Relaxed structures from a DFT study of the reaction Ni(Me-amd)2* → Ni(CH3NC(CH3)NCH2)(Me-amd)* + H* on Al/Ni-terminated NiAl(110) precovered with 5.5 C2H5 per nm²

They can include metastable forms and reference structures, such as a clean host or a free molecule. Learned potentials proposed many of the starting structures, and made any amorphous part.

A slab (Al56C18H45Ni56), relaxed in rev-vdW-DF2 with the first 56 atoms held:
175
Lattice="14.112 0 0 -4.704 11.6418 0 0 0 27.5" pbc="T T F"
Ni 0 0 6
Ni 7.056 0 6
Al 4.704 0.832 6
Al 11.76 0.832 6
Ni 2.352 1.663 6
Ni 9.408 1.663 6
Al 0 2.495 6
Al 7.056 2.495 6
Ni 4.704 3.326 6
Ni 11.76 3.326 6
Al 2.352 4.158 6
Al 9.408 4.158 6
Ni 0 4.989 6
Ni 7.056 4.989 6
Al -2.352 5.821 6
Al 4.704 5.821 6
Ni 2.352 6.652 6
Ni 9.408 6.652 6
Al 0 7.484 6
Al 7.056 7.484 6
Ni -2.352 8.316 6
Ni 4.704 8.316 6
Al 2.352 9.147 6
Al 9.408 9.147 6
Ni 0 9.979 6
Ni 7.056 9.979 6
Al -2.352 10.81 6
Al 4.704 10.81 6
Ni 3.528 0 8.037
Ni 10.584 0 8.037
Al 1.176 0.832 8.037
Al 8.232 0.832 8.037
Ni 5.88 1.663 8.037
Ni 12.936 1.663 8.037
Al 3.528 2.495 8.037
Al 10.584 2.495 8.037
Ni 1.176 3.326 8.037
Ni 8.232 3.326 8.037
Al -1.176 4.158 8.037
Al 5.88 4.158 8.037
Ni 3.528 4.989 8.037
Ni 10.584 4.989 8.037
Al 1.176 5.821 8.037
Al 8.232 5.821 8.037
Ni -1.176 6.652 8.037
Ni 5.88 6.652 8.037
Al 3.528 7.484 8.037
Al 10.584 7.484 8.037
Ni 1.176 8.316 8.037
Ni 8.232 8.316 8.037
Al -1.176 9.147 8.037
Al 5.88 9.147 8.037
Ni -3.528 9.979 8.037
Ni 3.528 9.979 8.037
Al 1.176 10.81 8.037
Al 8.232 10.81 8.037
Al 4.707 0.795 10.017
Al -0.006 2.49 10.02
Ni 4.68 3.289 10.009
Al 11.761 5.795 10.035
Al 0.038 7.466 10.046
Al 7.089 7.456 10.036
Al 9.45 9.153 10.023
Ni 0.008 9.953 9.995
Ni 7.116 10.002 10.014
Al -2.337 10.81 10.013
Al 4.704 10.77 10.046
Al 11.763 0.824 10.063
Ni 9.384 1.629 10.1
Ni 2.348 1.691 10.058
Al 7.066 2.457 10.055
Ni 11.759 3.305 10.073
Al 9.425 4.132 10.058
Al 2.367 4.158 10.093
Ni 0.051 4.992 10.098
Ni 7.107 4.976 10.075
Al 4.709 5.767 10.097
Ni 4.711 8.237 10.064
Ni -2.354 8.279 10.059
Al 2.373 9.106 10.063
Ni 2.402 11.616 10.143
Ni 9.373 11.639 10.095
Ni 2.402 6.622 10.233
Ni 9.468 6.648 10.17
Ni 5.831 1.598 11.919
Ni -1.215 6.613 11.894
Ni 8.318 8.397 11.874
Ni -3.483 9.979 11.914
Ni 5.866 11.626 11.933
Ni 12.94 1.64 11.984
Ni 1.128 3.257 11.976
Ni 8.214 3.278 11.979
Al 5.897 4.059 12.033
Ni 10.641 4.987 12
Ni 5.92 6.58 11.971
Ni 1.151 8.334 11.981
Al 5.96 9.16 11.966
Ni 3.569 9.905 11.987
Ni -1.164 11.635 11.965
Al 1.239 0.751 12.064
Al -1.154 4.16 12.115
Ni 3.534 4.853 12.138
Al -1.172 9.168 12.077
Al 1.124 10.78 12.095
Al 10.58 2.42 12.163
Al 3.563 2.454 12.191
Al 8.259 5.833 12.166
Al 1.216 5.823 12.277
Al 3.655 7.439 12.299
Al 8.173 0.753 12.479
Al 10.67 7.473 12.512
Al 8.227 10.827 12.522
C -0.3 3.025 13.745
C 9.781 3.537 13.742
H 8.652 3.655 13.772
H 10.125 4.614 13.825
H 6.296 6.655 13.834
H 3.591 9.869 13.762
H -0.74 1.998 13.879
H 0.796 2.823 13.884
C 7.423 6.546 13.915
H 0.886 7.956 13.874
C 3.437 3.906 14.032
C 3.662 8.75 13.96
C 0.852 6.838 14.053
H 7.751 7.593 14.052
H 3.334 2.804 14.23
H -0.219 6.702 14.277
H 2.464 4.278 14.38
C 7.717 0.492 14.497
C 10.604 7.878 14.536
H 2.705 8.582 14.464
H 5.785 8.903 14.548
H 2.393 11.219 14.518
H -3.085 8.894 14.636
C 8.334 10.621 14.565
H 5.521 3.932 14.675
H 5.959 1.722 14.803
H -1.726 4.338 14.838
H 9.543 7.982 14.806
H 8.143 9.554 14.768
C -0.731 3.89 14.949
H 4.681 5.468 14.916
H 9.384 10.795 14.86
H 8.652 0.211 15.017
C 4.556 4.379 14.959
C 4.804 8.632 14.978
H 6.343 11.403 15.036
H 9.69 1.857 15.137
C 10.147 2.849 15.072
H -0.035 4.721 15.078
H 2.772 6.543 15.098
H 7.463 2.55 15.236
H 11.225 2.705 15.177
H 7.396 4.726 15.157
C 7.694 5.781 15.219
H 12.358 0.902 15.348
C 6.954 1.576 15.253
C 1.696 6.563 15.311
H 10.948 5.892 15.414
H -1.727 6.922 15.384
H 4.902 7.609 15.373
C 7.382 11.48 15.395
H 8.764 5.806 15.468
C 11.294 6.933 15.518
H 1.452 5.591 15.764
H 4.64 9.307 15.836
H -0.725 3.299 15.881
H 9.799 3.443 15.936
H 4.364 4.093 16.01
H 7.147 6.229 16.066
H 1.521 7.328 16.087
H 6.805 1.305 16.314
H 7.392 11.19 16.461
H 11.101 7.234 16.564
